MoCuO4-III, magnesium on the copper site (Mg(Cu)), 1/4 substitution; DFT-PBEsol (remark: not the ground state); mean density of states in a window of roughly ±0.4 eV centred on EF 0.223 states/eV per atom; electron spin polarization in an energy window around EF -23.11 %; net spin magnetic moment per cell 2.939 μ_B; highest spin moment of any atom 0.588 μ_B
CoSnMgF6 (P312, No. 149), (11-20) facet, 5.3 Å thick film; DFT-r2SCAN; magnetic moment 0.3 μ_B/atom
Cu4Ag2Pt (R3m, No. 160), (11-20) facet, 4.1 Å thick film; EAM (force field); surface energy σ 1.7 J/m²
CoAsO4 (Pnc2, No. 30), neutral missing cobalt atom (v(Co)), 48 atoms per supercell; DFT-HSE06; computed HOMO-LUMO gap 1.982 eV; net spin magnetic moment per cell 3 μ_B; highest spin moment of any atom 0.839 μ_B
Au2CdSiSe4 (Pmn21); TASK; computed band gap 1.9 eV
ReTl2Br6 (C2/m, No. 12), sheet, thickness of 2 layers; vdW-DF2 (remark: not the ground state); magnetic moment 0.3 μ_B/atom
TiNb2Mo (Fm-3m), Sn substituting for Nb, 1 in 32; rMS-RPBEl; mean density of states in a window of roughly ±0.4 eV centred on EF 1.317 states/eV per atom
GaIn2As2Sb (P-3m1, No. 164); DFT-HSE06; computed band gap 0.0 eV
V2CaO6 (C2/c, No. 15); HSE12; computed band gap 5.3 eV
CuPd7 (Fm-3m, No. 225), iron on the copper site (Fe(Cu)), 1/4 substitution; MS-B86bl; electron spin polarization in an energy window around EF -21.90 %; highest spin moment of any atom 3.533 μ_B
Sr8RhAu2 (C2/m); rev-vdW-DF2 (remark: doubtful: it includes the strain energy of another functional's geometry); enthalpy of formation -0.4 eV/atom
Pb8S3Se3Te2 (Pm, No. 6), neutral fluorine interstitial (F(i)), 32 atoms per supercell; DFT-HSE06 (remark: doubtful: the cells may differ in a second way, such as a distortion that only some of them made, so their differences needn't come from the stated change); computed largest Eg near the Fermi energy 0.899 eV; computed HOMO-LUMO gap 0.000 eV